First-principles data

DFT-r2SCAN gives Sr₆N₂BiSb (Fm-3m) an effective mass of electrons of 0.22 m0.

r2SCAN+D3(BJ) gives C23H12F3NO6S4 (P-1) (at 2 GPa) an effective mass of electrons of 4.37 m0.

rVV10 gives SrPbSCl₂ (P2/m) an effective mass of electrons of 0.55 m0.

HSE06+D3(BJ) gives C₄H₅IN₂O (P-1) an effective mass of electrons of 1.42 m0.

DFT-PBEsol predicts that B₈P₆SbAs (Amm2) has an effective mass of electrons of 0.30 m0.

r2SCAN+D3(BJ) predicts that Nb2O5 (P-1) (at 8 GPa) has an effective mass of electrons of 1.41 m0. As measured, Nb2O5 (phase not stated) at ambient pressure has an electron mass of 3 m_e (density-of-states).

DFT-r2SCAN gives PbAgAsS₄ (I-4) an effective mass of electrons of 2.51 m0.

DFT-PBEsol predicts that LiNbO3-type MgTiO₃ has an effective mass of electrons of 1.82 m0.